Task: estimate the PBEsol at r2SCAN's lattice result for the H_i-In_Cd associate in cubic CdTe (0 charge state, C_3v configuration).
Answer: length of the H–In bond at the defect center in a supercell of 64 lattice sites with single-k-point sampling 1.788 Å